Simulation summary

According to DD-RSH-CAM, F on S's site in zinc-blende BeS (F-43m) (remark: further charges may be stable) has a (0/+) defect level above the top of the valence band of 3.96 eV, a (0/+) defect level below the bottom of the conduction band of 0.74 eV, a (-/0) defect level above the top of the valence band of 4.29 eV and a (-/0) defect level below the bottom of the conduction band of 0.41 eV.
According to r2SCAN+rVV10, a substitutionally disordered alloy of Pb0.255Ca0.745S (Fm-3m, No. 225) has an E_form of -2.0 eV atom⁻¹.